At the PBEsol level, InTe (Fm-3m) shows a K_0 of 49 GPa. Experiment gives InTe (Fm-3m) a bulk modulus of 69.7 GPa (6-coordinate).
According to HSE06@PBE, GeSi3O8 (No. 10) (+1% equibiaxial strain in (001)) has a calculated smallest direct gap of 5.309 eV.
At the PET-OMAD-S+D3(BJ) (machine-learned potential) level, Bi2TeSe (P3m1) shows a lowest optical phonon frequency at Γ (imaginary shown as negative) of 23.58 1/cm.
According to r2SCAN, Sn2ZrTiO6 (P4mm) has a hole effective mass (harmonic mean over directions) of 0.519 m_e and a ΔE (vs. Pmm2 phase) of -8.53 meV per atom.
At the PBEsol level, tetragonal SrHfO3 (I4/mcm) (remark: doubtful: it includes the strain energy of another functional's geometry) shows a heat of formation of -3.6 eV atom⁻¹. Measurements on SrHfO3 (Pnma) find a formation enthalpy of -426.26 kcal/mol (298 K).
At the B3LYP level, orthorhombic Ag2SO4 shows a calculated smallest direct gap of 3.506 eV.
According to PET-OMAD-S+D3(BJ) (machine-learned potential), β-Si3N4 (uniaxial [0001] strain of +1.5%) has a lowest optical phonon frequency at Γ (imaginary shown as negative) of 168.7 1/cm.
At the SevenNet-0 (machine-learned potential) level, Sc3GaN4 (No. 166) shows a G_H of 101.7 GPa, a modulus of elasticity (Hill average) of 263.1 GPa, a C11 of 353.4 GPa, a C12 of 155.2 GPa, a C13 of 130.5 GPa and a C33 of 371.0 GPa.
According to SCAN, BaCaF2Cl2 (No. 166) has a calculated smallest direct gap of 3.685 eV.
According to MACE-MPA-0 (machine-learned potential), RuCu (No. 12) (remark: without LO-TO splitting) has a highest optical phonon frequency at Γ of 196 1/cm.
At the PBE level, MgCd2STe2 (No. 44) (+1% equibiaxial strain in (100)) (remark: doubtful) shows a one-third of the trace of the high-frequency dielectric tensor of 7.198 and a n_∞ (orientational average) of 2.683.
At the MACE-MPA-0+D3(BJ) (machine-learned potential) level, Pb3ZrTi2O9 (Pm) (+3.6% biaxial strain in the (001) plane) shows a V/N of 14 Å³ per atom.
According to MACE-MPA-0 (machine-learned potential), CoAgGe2 (No. 31) has a heat of formation of 0.1 eV atom⁻¹.
At the r2SCAN level, VW2CN2 (No. 8) (-1.5% equibiaxial strain in (010)) shows a D(E) averaged from about 0.2 eV below to about 0.2 eV above E_F of 0.311 states/eV per atom.
At the Stillinger-Weber (force field) level, zincblende CdS (No. 216) (uniaxial [111] strain of +0.75%) shows a strain-induced change in total energy of 0.483 meV per atom and a tension-positive uniaxial stress of 0.831 GPa.
According to PET-OMat-S (machine-learned potential), Ni3Ag3In2 (No. 6) has a heat of formation of 0.0 eV atom⁻¹.